Calculated properties

At the r²SCAN level, Al4AsSb3 [P3m1] shows an average electron effective mass of 0.15 m_0.

According to HSE06+D3(BJ), ordered HfS0.5Se1.5 [P2_1/m, monoclinic] (remark: doubtful) has an average electron effective mass of 0.51 m_0.

According to r²SCAN, AgCdAlTe3 [Cm] has an average electron effective mass of 0.13 m_0.

At the GLLB-SC level, a sheet of HfSHBr [R3m] (1 layer) shows an average electron effective mass of 2.31 m_0.

At the rev-vdW-DF2 level, Li2H6SO3 [Amm2, orthorhombic] shows an average electron effective mass of 0.44 m_0.

According to r2SCAN+D3(BJ), In2Sb2TeS5 [Cm, monoclinic] has an average electron effective mass of 0.37 m_0.

At the r²SCAN level, TiSi3C4 [Cm, monoclinic] (remark: doubtful) shows an average electron effective mass of 0.72 m_0.

According to GGA-PBEsol, BaBePH [P3m1] has an average electron effective mass of 1.13 m_0.

According to r2SCAN+rVV10, a 2D sheet of GeO [Pca2_1, orthorhombic] (2 layers) has an average electron effective mass of 0.82 m_0.

At the r²SCAN level, Th2Pb2IBr11 [P1] (remark: doubtful) shows an average electron effective mass of 1.28 m_0.

At the GGA-PBEsol level, MgCd3Zn2S6 [Cm, monoclinic] shows an average electron effective mass of 0.16 m_0.

According to rev-vdW-DF2, CuAgC8N6 [Cm, monoclinic] (remark: doubtful) has an average electron effective mass of 3.91 m_0.

At the r2SCAN+D3(BJ) level, Nb2O5 [P2_1/m, monoclinic] (remark: doubtful) shows an average electron effective mass of 1.27 m_0. In the lab, Nb2O5 (α) shows an electron mass of 4 m_e (oxygen-deficient, n-type, Seebeck effect).

At the mBEEF level, BiSb5SeTe8 [Cm, monoclinic] shows an average electron effective mass of 0.14 m_0.

At the BEEF-vdW level, SrH2S2 [P-3m1, trigonal] shows an average electron effective mass of 0.40 m_0.

According to r²SCAN, LuScTaNbO8 [P2, monoclinic] (remark: doubtful) has an average electron effective mass of 2.35 m_0.

At the SG4 level, SrLaCuSe3 [P2_1/m, monoclinic] shows an average electron effective mass of 0.54 m_0.

At the r2SCAN+D4 level, Te2Se [R3m, rhombohedral] (remark: doubtful) shows an average electron effective mass of 0.13 m_0.

At the LDA level, BaZnSeS [P2/m, monoclinic] shows an average electron effective mass of 0.31 m_0.

At the SOGGA level, ScBi3Se6 [P2_1/m, monoclinic] shows an average electron effective mass of 0.26 m_0.

According to GGA-PBEsol, MgSnN2 [Pna21] has an average electron effective mass of 0.15 m_0.

According to rVV10, a 2D sheet of ordered In0.5Ga0.5Se [Pmma, orthorhombic] (2 layers) has an average electron effective mass of 0.14 m_0.

According to r²SCAN, a 2D sheet of Sn2Pt2SSe7 [Cm, monoclinic] (1 layer) has an average electron effective mass of 0.47 m_0.

According to WC, ZnP2 [Pna2_1, orthorhombic] has an average electron effective mass of 0.52 m_0.

According to GGA-PBEsol, monoclinic ZnWO4 has an average electron effective mass of 1.37 m_0.

At the LDA level, Pb3Sn2SeTe4 [Imm2] (remark: doubtful: the gap is so narrow that the bands may be inverted) shows an average electron effective mass of 0.12 m_0.

According to r2SCAN+D4, La4Cs4SeS3Te4 [R3m] has an average electron effective mass of 0.59 m_0.

According to r2SCAN+D3(BJ), ordered HgSe0.75S0.25 [Pm, monoclinic] has an average electron effective mass of 0.33 m_0.

At the r²SCAN level, MgSiPAs [I2_12_12_1, orthorhombic] shows an average electron effective mass of 0.34 m_0.

At the GGA-PBEsol level, Hg2MgZn3SSe5 [Cm, monoclinic] shows an average electron effective mass of 0.07 m_0.

According to HSE, KTl2AgH4 [Imm2] has an average electron effective mass of 0.37 m_0.

At the GGA-PBEsol level, Sr4MgZnSb2As2 [Cm, monoclinic] shows an average electron effective mass of 0.13 m_0.